Simulation summary

- tribarium diantimonide (P-3m1, trigonal): r2SCAN+rVV10 rms atomic displacement of barium per Cartesian direction at 298 K 0.138 Å, rms atomic displacement of antimony per Cartesian direction at 298 K 0.120 Å
- Ba5SnTe6 (C2/m): r2SCAN+rVV10 and r2SCAN position of the strongest infrared absorption band 112 cm⁻¹, intensity of the strongest IR band 286 km/mol, total infrared intensity 2160 km/mol, highest longitudinal-optic (LO) polar mode frequency 143 cm⁻¹
- Ge2O3F2 (P-1, triclinic): r²SCAN rms atomic displacement of germanium per Cartesian direction at 298 K 0.057 Å, rms atomic displacement of oxygen per Cartesian direction at 298 K 0.067 Å, rms atomic displacement of fluorine per Cartesian direction at 298 K 0.077 Å
- ScIrSi (Pnma, orthorhombic): r2SCAN + spin-orbit coupling (remark: The undoped crystal's own electrons and holes change the coefficient by 10 μV/K or more up to 10²¹ per cm³ at 300 K, up to 10²¹ at 600 K and up to 10²¹ at 900 K, and the second set's often at heavier doping and lower temperature too. Those values, of which some even have their sign reversed, hang on the overlap, and on giving electrons and holes the same relaxation time. HSE06 gives these bands no gap) undoped electrical conductivity over relaxation time along the c axis at 300 K 81 ×10¹⁸ per Ω m s, undoped electrical conductivity over relaxation time along the c axis at 600 K 81 ×10¹⁸ per Ω m s, undoped electrical conductivity over relaxation time along the c axis at 900 K 82 ×10¹⁸ per Ω m s
- praseodymium monobismuthide (Fm-3m, cubic): HSE06 S_undoped(300 K) with DOS scattering 1 μV/K, S_undoped(600 K) with DOS scattering 2 μV/K, S_undoped(900 K) with DOS scattering 1 μV/K
- calcium dioxide (Pna2_1, orthorhombic), holes: r2SCAN + spin-orbit coupling (remark: The holes are so heavy that they may hop rather than move in bands, which the calculation assumes) peak τ-scaled power factor σS²/τ at 300 K 20 ×10¹⁰ W/(m K² s), peak τ-scaled power factor σS²/τ at 600 K 27 ×10¹⁰ W/(m K² s), peak τ-scaled power factor σS²/τ at 900 K 29 ×10¹⁰ W/(m K² s)
- Sr2CuZn2P3 (P63/mmc): HSE06 + spin-orbit coupling number density of carriers of each sign without doping at 600 K 2.8e+16 per cm³, number density of carriers of each sign without doping at 900 K 7.8e+17 per cm³
- Heusler NdAg2In: r²SCAN Eliashberg coupling constant λ 0.45, proportion of the total e-ph coupling strength λ carried by the three lowest-lying branches 61 %, SC transition temperature with 4f magnetism ignored 0.24 K, T_c (anisotropic gap, no 4f moments) 0.25 K, McMillan T_c neglecting 4f magnetic moments 0.30 K, Allen–Dynes T_c neglecting 4f magnetic moments 0.30 K